When the gas-phase dissociative ionization e⁻ + NbO(OMe) → Nb(OMe)⁺ + O + 2 e⁻ is calculated with PBE0-D3(BJ)//ωB97X-D3(BJ) (remark: not checked against measurements), the thermochemical threshold at 0 K is 13.44 eV.

When the gas-phase dissociative electron attachment e⁻ + ZnMeI → ZnI⁻ + CH3 is calculated with ωB97M-V//ωB97X-D3(BJ) (remark: not checked against measurements), the thermochemical threshold at 0 K is 0.75 eV.

We ran r²SCAN-D4//ωB97X-D3(BJ) on the gas-phase dissociative electron attachment e⁻ + ZrF2(NMe2)2 → ZrF(NMe2)2⁻ + F (remark: not checked against measurements) and found that its thermochemical threshold at 0 K is 6.45 eV.

We ran PBE0-D3(BJ)//ωB97X-D3(BJ) on the gas-phase ion-pair formation e⁻ + AsH2(SiMe3) → AsH2⁻ + SiMe3⁺ + e⁻ (remark: not checked against measurements) and found that its thermochemical threshold at 0 K is 7.98 eV.

We ran PBE0-D3(BJ)//ωB97X-D3(BJ) on the gas-phase dissociative electron attachment e⁻ + Mn(allyl)2 → Mn(allyl)⁻ + allyl (remark: not checked against measurements; a ground state's spin is unsure) and found that its thermochemical threshold at 0 K is 1.47 eV.

We ran CCSD(T)//ωB97X-D3(BJ) on electron-impact ion-pair formation from gas-phase SiF2(NH2) giving SiF(NH2)⁺ and F⁻ (remark: not checked against measurements) and found that its thermochemical threshold at 0 K is 10.53 eV.

We ran CCSD(T)//ωB97X-D3(BJ) on the gas-phase DEA reaction C2F3Br + e⁻ → CFBrCF⁻ + F (parent molecule: bromotrifluoroethylene) (remark: not checked against measurements) and found that its thermochemical threshold at 0 K is 2.76 eV.

We ran B2GP-PLYP-D3(BJ)//ωB97X-D3(BJ) on the gas-phase ion-pair formation e⁻ + ZnEt2(SMe2) → ZnEt(SMe2)⁺ + C2H5⁻ + e⁻ (remark: not checked against measurements) and found that its thermochemical threshold at 0 K is 8.07 eV.

When the gas-phase ion-pair formation e⁻ + TaCl4(NH2) → TaCl4⁺ + NH2⁻ + e⁻ is calculated with B2GP-PLYP-D3(BJ)//ωB97X-D3(BJ) (remark: not checked against measurements), the thermochemical threshold at 0 K is 10.11 eV.

When the gas-phase dissociative electron attachment e⁻ + BMe2Et → BMe2 + C2H5⁻ is calculated with r²SCAN-D4//ωB97X-D3(BJ) (remark: not checked against measurements), the thermochemical threshold at 0 K is 4.32 eV.

We ran ωB97M-V//ωB97X-D3(BJ) on the gas-phase reaction e + Y(NH2)2 → NH2⁺ + Y(NH2) + 2e (remark: not checked against measurements) and found that its thermochemical threshold at 0 K is 14.69 eV.

When the gas-phase dissociative electron attachment e⁻ + GeH3(NHMe) → GeH3⁻ + NHMe is calculated with r²SCAN-D4//ωB97X-D3(BJ) (remark: not checked against measurements), the thermochemical threshold at 0 K is 1.41 eV.

We ran B2GP-PLYP-D3(BJ)//ωB97X-D3(BJ) on H⁺ fragment ion production via e⁻ + InHCl → InCl + H⁺ + 2e⁻ in the gas phase (remark: not checked against measurements) and found that its thermochemical threshold at 0 K is 14.21 eV.

When the gas-phase dissociative ionization e⁻ + MoO(NMe2) → MoO⁺ + NMe2 + 2 e⁻ is calculated with ωB97M-V//ωB97X-D3(BJ) (remark: not checked against measurements; a ground state's spin is unsure), the thermochemical threshold at 0 K is 11.10 eV.

We ran PBE0-D3(BJ)//ωB97X-D3(BJ) on the gas-phase ion-pair formation e⁻ + WO2H(OiPr) → W(O)H(OiPr)⁺ + O⁻ + e⁻ (remark: not checked against measurements) and found that its thermochemical threshold at 0 K is 13.47 eV.

When the gas-phase ion-pair formation e⁻ + Mg(vinyl)2 → Mg(vinyl)⁺ + C2H3⁻ + e⁻ is calculated with CCSD(T)//ωB97X-D3(BJ) (remark: not checked against measurements), the thermochemical threshold at 0 K is 9.13 eV.

When the gas-phase dissociative electron attachment e⁻ + tBuCl → CH3CCl(CH2)CH3⁻ (as loosely held pieces) + H (parent molecule: tert-butyl chloride) is calculated with CCSD(T)//ωB97X-D3(BJ) (remark: not checked against measurements), the thermochemical threshold at 0 K is 1.22 eV.

We ran ωB97M-V//ωB97X-D3(BJ) on the gas-phase dissociative ionization e⁻ + InMe2(NEt2) → InMe2 + NEt2⁺ (rearranged) + 2 e⁻ (remark: not checked against measurements) and found that its thermochemical threshold at 0 K is 7.75 eV.

We ran CCSD(T)//ωB97X-D3(BJ) on the gas-phase ion-pair formation e⁻ + SiF(OH) → Si(OH)⁺ + F⁻ + e⁻ (remark: not checked against measurements) and found that its thermochemical threshold at 0 K is 9.82 eV.

We ran r²SCAN-D4//ωB97X-D3(BJ) on the gas-phase ion-pair formation e⁻ + GeMe3(tBu) → GeMe3⁻ + tBu⁺ + e⁻ (remark: not checked against measurements) and found that its thermochemical threshold at 0 K is 8.38 eV.

We ran B2GP-PLYP-D3(BJ)//ωB97X-D3(BJ) on the gas-phase ion-pair formation e⁻ + BCl2(OMe) → BCl(OMe)⁺ + Cl⁻ + e⁻ (remark: not checked against measurements) and found that its thermochemical threshold at 0 K is 8.07 eV.

When the gas-phase electron collision with CF3CH=CHCF3 that yields a singly charged atomic fluorine cation, neutral CF3CHCHCF2 and 2 free electrons (parent molecule: (E)-1,1,1,4,4,4-hexafluoro-2-butene) is calculated with r²SCAN-D4//ωB97X-D3(BJ), the thermochemical threshold at 0 K is 22.06 eV.

We ran ωB97M-V//ωB97X-D3(BJ) on the gas-phase ion-pair formation e⁻ + MeNHNH2 → NHMe⁺ (rearranged) + NH2⁻ + e⁻ (parent molecule: methylhydrazine) (remark: not checked against measurements) and found that its thermochemical threshold at 0 K is 7.98 eV.

When the gas-phase DEA reaction SOF4 + e⁻ → SOF3⁻ + F is calculated with r²SCAN-D4//ωB97X-D3(BJ) (remark: not checked against measurements), the thermochemical threshold at 0 K is -0.52 eV.